[LAK] As1 Nb1 Si1 in #129: density of states N(E) averaged over approximately E_F ± 0.4 eV = 0.204 states/eV per atom
[PBEsol] C4 Si3 Ta1 in #156: density of states N(E) averaged over approximately E_F ± 0.4 eV = 0.286 states/eV per atom
[r2SCAN] Al5 As3 Ga1 N3 in #156, mercury-for-aluminum substitution (site 5 of 5), 5% Hg: density of states N(E) averaged over approximately E_F ± 0.4 eV = 0.076 states/eV per atom
[r2SCAN] C3 Ge2 Si5 in #8, gallium-for-silicon substitution (site 5 of 5), 6.67% Ga: density of states N(E) averaged over approximately E_F ± 0.4 eV = 0.119 states/eV per atom
[PW91] Mo2 Nb2 W1 in #42: density of states N(E) averaged over approximately E_F ± 0.4 eV = 0.637 states/eV per atom
[PBEsol] Mn1 S2 in #205 (remark: doubtful: the average over energy may be far from the value at the Fermi level itself, and can even change the other way): density of states N(E) averaged over approximately E_F ± 0.4 eV = 0.635 states/eV per atom
[PBE] Cd4Se3S in Pm-3m: density of states N(E) averaged over approximately E_F ± 0.4 eV = 0.142 states/eV per atom
[GFN1-xTB (tight binding)] TaNbMo2Se8 in Pmm2 (remark: doubtful: it relaxed to a cell whose proportions differ from the given one's by over 8%): density of states N(E) averaged over approximately E_F ± 0.4 eV = 0.481 states/eV per atom, highest phonon frequency at q = 0 for the cell used in the calculation = 284.2 cm⁻¹
[PBE+D3(BJ)] NbWS2Se2 in P3m1: density of states N(E) averaged over approximately E_F ± 0.4 eV = 0.389 states/eV per atom
[vdW-DF2] Cr1 Pt1 Se4 in #164, bromine-for-selenium substitution (next to 3 Cr), 1 in 16: density of states N(E) averaged over approximately E_F ± 0.4 eV = 0.307 states/eV per atom, spin polarisation in the vicinity of the Fermi level = 48.60 %, net magnetic moment of the simulation cell (spin only) = 10.31 μB, maximum local spin moment = 2.842 μB
[PBEsol] Mo3 N4 Ta3 in #99, phosphorus-for-nitrogen substitution (site 3 of 4), 25% P: density of states N(E) averaged over approximately E_F ± 0.4 eV = 0.437 states/eV per atom
[optB88-vdW] C1 N1 Zr2 in #166: density of states N(E) averaged over approximately E_F ± 0.4 eV = 0.252 states/eV per atom
[r2SCAN] NbWS2Te2 in P3m1, Bi substituting for Te (next to 3 Nb), 25% Bi (remark: doubtful): density of states N(E) averaged over approximately E_F ± 0.4 eV = 0.380 states/eV per atom
[r2SCAN] RhPb2 in I4/mcm, neutral O interstitial, 24-atom cell: density of states N(E) averaged over approximately E_F ± 0.4 eV = 0.501 states/eV per atom
[r2SCAN] α-Bi2Pd in #12, tin-for-bismuth substitution (3-fold site), 4.17% Sn: density of states N(E) averaged over approximately E_F ± 0.4 eV = 0.409 states/eV per atom
[r2SCAN] MoAlB MAB phase in Cmcm: density of states N(E) averaged over approximately E_F ± 0.4 eV = 0.209 states/eV per atom
[r²SCAN+D3(BJ)] Nb1 S7 Se1 W3 in #156: density of states N(E) averaged over approximately E_F ± 0.4 eV = 0.202 states/eV per atom
[vdW-DF-cx] Mo3 S4 Te4 V1 in #6: density of states N(E) averaged over approximately E_F ± 0.4 eV = 0.413 states/eV per atom
[PBEsol] MgCuAl2 in Cmcm, Li substituting for Mg, 1 in 12: density of states N(E) averaged over approximately E_F ± 0.4 eV = 0.272 states/eV per atom
[r2SCAN] B6 La1 in #221, neutral boron-site vacancy, 28-atom cell: density of states N(E) averaged over approximately E_F ± 0.4 eV = 0.162 states/eV per atom
[r2SCAN] Ge2 Pd1 Pt1 in #31, neutral oxygen at an interstitial site, 32-atom cell: density of states N(E) averaged over approximately E_F ± 0.4 eV = 0.270 states/eV per atom
[PBE] CoNi3Si8 in Cmmm, neutral Ni vacancy (site 1 of 2), 24-atom cell: density of states N(E) averaged over approximately E_F ± 0.4 eV = 0.271 states/eV per atom
[r²SCAN+SOC] Nb1 Re1 Si1 in #157, antimony-for-silicon substitution (6-fold site), 1 in 9: density of states N(E) averaged over approximately E_F ± 0.4 eV = 0.461 states/eV per atom
[LDA] Ta3NbS7Se in P3m1, neutral S vacancy (site 7 of 7), 36-atom cell (remark: doubtful): density of states N(E) averaged over approximately E_F ± 0.4 eV = 0.599 states/eV per atom
[LDA] Ta2NbN3 in P-6: density of states N(E) averaged over approximately E_F ± 0.4 eV = 0.125 states/eV per atom
[rev-vdW-DF2] TiNbC2 in P4/mmm: density of states N(E) averaged over approximately E_F ± 0.4 eV = 0.302 states/eV per atom
[rev-vdW-DF2] Se4 Ta1 W1 in #187, arsenic-for-selenium substitution (next to 3 W), under +0.5% of biaxial strain in the (0001) plane, 25% As: density of states N(E) averaged over approximately E_F ± 0.4 eV = 0.629 states/eV per atom
[PBE] L12 AgAu3 in Pm-3m: density of states N(E) averaged over approximately E_F ± 0.4 eV = 0.285 states/eV per atom, arithmetic mean of the Voigt and Reuss shear moduli = 23.57 GPa, modulus of elasticity (Hill average) = 66.62 GPa, ΔH_mix from the Fm-3m end members Ag and Au = -46.15 meV per atom, Poisson's ratio (Voigt–Reuss–Hill average) = 0.413, polycrystalline longitudinal sound velocity = 3.130 km/s
[revTPSS] Cd4Mg2S3Se3 in P-3m1, As substituting for S (next to 6 Mg), 1 in 9 (remark: doubtful): density of states N(E) averaged over approximately E_F ± 0.4 eV = 0.159 states/eV per atom
[LDA] Hf2V2GeSi in P4mm, neutral Ge-on-Si antisite, 24-atom cell: density of states N(E) averaged over approximately E_F ± 0.4 eV = 0.460 states/eV per atom
[PBE] Ge1 Si1 Sn1 in #156, gallium-for-tin substitution (next to 3 Ge and 1 Si), 12.5% Ga: density of states N(E) averaged over approximately E_F ± 0.4 eV = 0.124 states/eV per atom
[PBE] TaNbC2 in P-6m2, V substituting for Nb, 1 in 8: density of states N(E) averaged over approximately E_F ± 0.4 eV = 0.412 states/eV per atom